crystal, symmetry, system, measured, functional, remark, result
trigonal Al6SbP2As3, "P31m, trigonal", "(10-10) face, t_film = 18.1 Å", -, PBE, -, electron affinity χ 3.76 eV
rhombohedral RhCo, "R-3m, rhombohedral", -, -, PBE, -, net spin moment 1.25 Bohr magnetons per atom
SnGeO2, P4/nmm, "neutral Ge-on-Sn antisite, 32-atom cell, from the pure elements", -, rev-vdW-DF2, -, E_form 0.42 eV
tetragonal Hf2ZrTiO8, "P-42m, tetragonal", "neutral hafnium vacancy, 24-atom supercell, elemental reference states", -, SevenNet-l3i5 (machine-learned potential), -, E_form 16.21 eV
Sn2GeSe6, C2/m, "sheet, 1 layer", -, PBE+D3(BJ), -, electron affinity χ 5.41 eV
monoclinic AlB5N6, "Cm, monoclinic", "neutral nitrogen vacancy (site 1 of 6), 36-atom supercell, elemental reference states", -, LDA, doubtful: it includes the strain energy of another functional's geometry, E_form 7.91 eV
C, Fd-3m, "(110) surface, 6.3 Å film, hydrogen-capped", "bulk C (diamond, Fd-3m): band gap = 5.4 eV (300 K)", HSE06@PBE, -, calculated energy gap 3.01 eV
tetragonal germanium dioxide, "P43212, tetragonal", "(100) face, t_film = 5.0 Å", -, PBEsol, -, ionisation energy 8.47 eV